| Formula | Space group | System | Functional | Remark | Result |
|---|---|---|---|---|---|
| SrSi7P10 | P1, #1 | free carriers (electrons) | r2SCAN+SOC | The undoped crystal's own electrons and holes change the coefficient by 10 μV/K or more up to 10¹⁸ per cm³ at 900 K, and the second set's often at heavier doping and lower temperature too. Those values hang on the gap, and on giving electrons and holes the same relaxation time. r2SCAN usually makes a gap too narrow. HSE06 gives these bands a gap of 1.36 eV | maximum PF/τ at room temperature 9.1 ×10¹⁰ W/(m K² s); maximum PF/τ at 600 K 28 ×10¹⁰ W/(m K² s); maximum PF/τ at 900 K 48 ×10¹⁰ W/(m K² s) |
| AuKO | I4/mmm, #139 | - | DFT-r2SCAN | without LO-TO splitting | highest phonon wavenumber at q = 0 (without LO–TO splitting) 555 cm-1 |
| Ag6CaF8 | R-3, #148 | - | DFT-r2SCAN | - | max. polar LO freq. 375 cm-1 |
| BaCoP2O8 | R-3, #148 | - | r2SCAN+U | - | rms vibrational amplitude of barium along a single axis at T = 0 K 0.041 Å; rms vibrational amplitude of cobalt along a single axis at T = 0 K 0.034 Å; rms vibrational amplitude of phosphorus along a single axis at T = 0 K 0.039 Å; rms vibrational amplitude of oxygen along a single axis at T = 0 K 0.056 Å |
| AlAgSeS | I212121, #24 | - | DFT-r2SCAN | - | Froehlich coupling parameter of the electron polaron 0.511; electron-polaron binding energy Eb 18 meV; polaron effective mass m*p (electron) 0.23 m0; valence-band Fröhlich constant 1.17; polaron binding energy for holes 42 meV; hole-polaron mass m_pol 1.4 m0 |
| Al3LiCs2F12 | R-3m, #166 | - | DFT-r2SCAN | - | optical permittivity ε_opt 2.07; phonon contribution to the static permittivity 5.19; refractive index (RI) 1.44; n_max − n_min 0.005; normal-incidence reflectance below the band gap 0.033; electronic dipole polarizability 15.5 Å³ per formula unit |
| CaAs2O6 | P-31m | at 600 K | DFT-r2SCAN | - | frequency at 50% cumulative lattice thermal conductivity for 100 nm grains 123 cm-1; frequency at 90% cumulative lattice thermal conductivity for 100 nm grains 382 cm-1 |
| BaCo2F6 | P-31m | - | r2SCAN+U and HSE06 | - | strongest IR peak position 345 cm-1; integrated molar absorption coefficient of the strongest IR band 1133 km/mol; total integrated IR intensity 1926 km/mol; max. polar LO freq. 467 cm-1 |
| NbNaS2 | P63/mmc, #194 | T = 300 K | DFT-r2SCAN | - | lattice thermal conductivity κL of an individual 100 nm crystallite along the a axis 12 W/(m·K); κL along b in a single 100 nm grain 12 W/(m·K); single-grain lattice thermal conductivity κl (c axis, 100 nm grain) 3.1 W/(m·K) |
| stranskiite (CuZn2As2O8) | - | - | DFT-r2SCAN | without LO-TO splitting | highest phonon wavenumber at q = 0 (without LO–TO splitting) 871 cm-1 |
| Fe4Cu3GdO12 | Im-3, #204 | - | r2SCAN+U | - | maximum phonon wavenumber 639 cm-1; highest Γ-point LO phonon wavenumber 606 cm-1; phonon band center 361 cm-1; equivalent Debye temperature for the first phonon frequency moment 693 K; largest phonon band gap 14 cm-1; zero-point vibrational energy 67.2 meV/atom |
| Ba3CaO4 | Amm2 | electrons | r2SCAN+SOC | - | maximum PF/τ at room temperature 7.9 ×10¹⁰ W/(m K² s); maximum PF/τ at 600 K 27 ×10¹⁰ W/(m K² s); maximum PF/τ at 900 K 52 ×10¹⁰ W/(m K² s) |
| Ca5MgSe6 | C2/m | - | r2SCAN and r2SCAN+rVV10 | - | max. polar LO freq. 279 cm-1 |
| CaAl2O(BO3)2 | R-3c | electrons | r2SCAN+SOC | - | maximum PF/τ at room temperature 3.1 ×10¹⁰ W/(m K² s); maximum PF/τ at 600 K 8.1 ×10¹⁰ W/(m K² s); maximum PF/τ at 900 K 14 ×10¹⁰ W/(m K² s) |
| HgBeS2 | Pna21 | - | DFT-r2SCAN | - | shortest Be–S bond length 2.11 Å; shortest Hg–S bond length 2.54 Å |
| Sr2As6O11 | P1, #1 | - | DFT-r2SCAN | - | effective e33 along the optimum direction 0.42 C/m²; maximum longitudinal piezoelectric strain constant 11.7 pC/N; highest piezoelectric d constant for shear deformation 18.7 pC/N; longitudinal g_max 114 mV m/N; maximum clamped-film piezoelectric constant e31,f 0.66 C/m² |